Simulation summary

With HSE06 at r²SCAN's lattice, we obtain for O-site N neighboring H at an interstitial site (N_O–H_i) in theta-alumina (q = 0, 3-coordinate O site, point group Cs) a bond length H-N (at the defect) of 1.010 Å and a distance H···O (to the nearest acceptor that the defect's H faces) of 2.223 Å.